Simulation summary

interstitial O near the interface of amorphous SiO2 on amorphous InGaZnO4, 0.4 Å into the amorphous InGaZnO4 from interface 2, bonded to 1 O + 1 Si at charge +1, bonded to 1 Si + 1 Zn at charge -2
functional: r2SCAN meta-GGA
remark: one site in one model; a metastable level in HSE06; the glass itself may hold the carrier; the defect moves or rebonds away from this site; not converged with the cell's size; the same calculation in HSE06 missed its lab check
trap energy E<sub>T</sub> − E<sub>V</sub> for the -1/-2 transition, with respect to the a-InGaZnO<sub>4</sub> valence band: 0.69 eV

oxygen-vacancy–hydrogen complex near the interface of an amorphous Al<sub>2</sub>O<sub>3</sub> film on amorphous InGaZnO<sub>4</sub>, 5.1 Å deep in a-Al<sub>2</sub>O<sub>3</sub>, measured from interface 2
functional: HSE06 hybrid DFT
remark: one site in one model; one charge is only metastable; the passivant doesn't stay bonded at the defect; includes a wider rearrangement of the stack; its depth differs with its charge; this method missed its lab check
trap energy E<sub>T</sub> − E<sub>V</sub> for the +3/+2 transition, with respect to the a-InGaZnO<sub>4</sub> valence band: 5.58 eV
trap energy E<sub>T</sub> − E<sub>V</sub> for the +3/+1 transition, with respect to the a-InGaZnO<sub>4</sub> valence band: 3.26 eV